Relaxed structures from a DFT study of a free-standing (010) film of 6 cation layers cut from monoclinic (P21/c) Hf0.5Zr0.5O2; Hf and Zr in alternate planes, with 1 × (O replaced by 2 Cl) on each face per 27 Å² cell

They can include metastable forms, forms that only their symmetry keeps from distorting, and reference structures, such as a clean host or a free molecule. Many lattices were held, and may come from another functional. Learned potentials proposed many of the starting structures, and made any amorphous part.

A film (4 Cl, 6 Hf, 22 O and 6 Zr atoms), relaxed in r2SCAN+rVV10:
38
Lattice="5.1073 0 0 0.8419 5.2008 0 0 0 31.7" pbc="T T F"
Cl 0.77 2.019 7.019
Cl 3.635 4.52 7.659
Zr 1.188 0.801 9.019
O 1.034 4.437 9.011
Hf 4.47 3.81 9.91
O 5.037 1.875 10.213
O 2.434 0.239 10.666
O 2.895 2.918 11.03
O 5.461 4.473 11.521
Zr 3.904 1.287 11.955
Hf 2.172 4.278 12.409
O 0.644 1.115 12.881
O 2.871 0.085 13.503
O 3.312 2.685 13.496
O 1.044 3.69 14.017
Zr 1.716 1.698 14.566
Hf 4.357 3.87 15.001
O 5.057 1.922 15.566
O 2.374 0.261 16.023
O 2.796 2.88 16.163
O 5.493 4.507 16.589
Zr 3.944 1.266 17.177
Hf 2.137 4.286 17.61
O 0.633 1.049 18.158
O 2.883 0.056 18.708
O 3.289 2.691 18.682
O 1.029 3.676 19.222
Zr 1.749 1.652 19.792
Hf 4.331 3.891 20.199
O 5.019 1.901 20.666
O 2.483 0.304 21.225
O 2.881 2.865 21.479
O 5.587 4.569 21.736
Zr 4.097 1.236 22.346
Hf 1.669 3.569 22.993
O 0.703 1.988 23.098
Cl 3.307 2.604 24.544
Cl 5.678 4.974 24.681
